Compound	Space group	System	Method	Remark	Result
Al₂GaN₃	P6₃mc, No. 186	-	r2SCAN-L	-	volume 10.7 Å³ per atom
ZnHgCd₂Te₄	P3m1, No. 156	strained +6.75% in shear between [0001] and [11-20]	HISS	-	lowest optical phonon at the zone centre (negative if imaginary) 23.10 cm⁻¹
PbInScCl₆	P312, No. 149	-	HSE06	-	density 3.220 g/cm³; mean distance to the nearest neighbour 2.631 Å; lattice constant a 7.127 Å; lattice constant c 6.795 Å; mean distance from the Cl site to its first shell of neighbours 2.503 Å
Ni₆SiAs	P4/mmm, No. 123	same cell size and shape as Ni₆SiSb	vdW-DF-C09	doubtful: the average over energy may be far from the value at the Fermi level itself, and can even change the other way	density of states within about 0.2 eV of the Fermi level 0.692 states/eV per atom
In2AlGaP2Sb2	Pm	-	HSE06	-	energy of formation -0.29 eV per atom
Ca2ZrTiN4	P4mm	-	r2SCAN+SOC	doubtful	mean electron mass 0.37 electron masses
ScHgRbF₆	P312, No. 149	+2.4% axial strain in the [11-20] direction	HSE06+BSE	-	binding energy of the lowest direct exciton 2.207 eV; energy of the lowest bright exciton 3.182 eV; refractive index at 589 nm with excitons 1.583
Rb2NaTa3O9	P-3m1	-	MACE-MPA-0 (machine-learned potential)	-	bulk modulus 179 GPa
GaIrLaCa	Amm2, No. 38	-	r2SCAN	-	volume 24.9 Å³ per atom
Ga₆ScHf₂La₃	Cmmm, No. 65	-	rVV10	-	density of states within about 0.4 eV of the Fermi level 0.775 states/eV per atom
Al₂PtCo	P2₁, No. 4	-	TM	doubtful: it includes the strain energy of another functional's geometry	energy of formation -0.69 eV per atom
Ir₄ScSr	F-43m, No. 216	-	HSE06	-	volume 17.6 Å³ per atom